compound	symmetry	system	method	remark	result
W8Al3B	P422, #89	-	DFT-PBEsol	-	density of states within about 0.4 eV of the Fermi energy 0.651 states/eV per atom
Rb5NaSOTe	P4mm, #99	-	SevenNet-l3i5 (machine-learned potential)	-	ΔHf -0.98 eV atom⁻¹
ordered In0.6Ga0.4As0.4P0.6	R3m, #160	-	DFT-PBEsol	doubtful	c-axis κ_lat at room temperature 11.39 W/(m K)
Mg2MnHgTe4	P3m1	-	WC	not the ground state	calculated electronic band gap 0.51 eV
ZrTiAu	Imma	-	DFT-PBEsol	-	mean atomic volume 18.3 Å3/atom
ordered In0.25Al0.75Sb0.25As0.75	P3m1, #156	-3% biaxial strain in the (10-10) plane	DFT-HSE06	-	calculated electronic band gap 0.95 eV
Nb2Cu	P4/nmm, #129	on the lattice of Nb2Au	DFT-PBEsol	-	density of states within about 0.2 eV of the Fermi energy 0.841 states/eV per atom; direction-averaged ωp 4.601 eV; intraband plasma frequency ωp (E ∥ ab) 4.838 eV; ωp ∥ c 4.085 eV; orientation-averaged ρλ product 10.50 10⁻¹⁶ Ω m²; product of resistivity and electron mean free path in the ab plane 9.245 10⁻¹⁶ Ω m²
Be3Hg2ZnS6	P3m1	-	DFT-r2SCAN	-	mean atomic volume 18.7 Å3/atom